First-principles data

Compound & Space group & System & Theory & Remark & Result \\
\hline
TaRu$_{3}$ & #221 & neutral ruthenium vacancy, 32-atom cell & rSCAN & - & electronic DOS in a window of about ±0.4 eV centered on the Fermi energy 1.048 states/eV per atom \\
RuCo2NiSi8 & Pmmm & - & PET-OMat-S (machine-learned potential) & - & bulk modulus K 154 GPa \\
TlGaSSe & - & substitutional cadmium on the thallium site in a sheet, 25% Cd & PBEsol & - & computed widest gap in the density of states around E$_{F}$ 0.536 eV; computed occupied-unoccupied gap 0.000 eV \\
Zn$_{4}$SSe$_{2}$Te & #156 & (11$\bar{2}$0) surface plane, 6.1 Å film & PBEsol & doubtful: it includes the strain energy of another functional's geometry & surface energy 0.40 J m⁻² \\